Simulation summary

otherwise H-covered Si(001)-2×1, band of the symmetric Si-H stretch of SiH2 bonded to Cl and Ge (one mode per cell) at the reacting site after the step SiH2Cl2(g) → SiH2Cl* + Cl* (at the two atoms of one dimer (bare Si and bare Ge)), 2.4 nm² cell by r2SCAN+rVV10 (remark: the product may have lower forms) => mean bond length ⟨r⟩ of the stretching bonds 1.484 Å, Cartesian spring constant between the bonded atoms along the internuclear axis 16.8 eV/Å²
fluorinated MgO(111), with 13.1 bridging F per nm², band of the antisymmetric Mg-F stretch of F bonded to three Mg (mixed with the motion of the slab's own bonds; 15 modes per cell), 0.9 nm² cell by r2SCAN+rVV10 => mean bond length ⟨r⟩ of the stretching bonds 1.962 Å, Cartesian spring constant between the bonded atoms along the internuclear axis 4.8 eV/Å²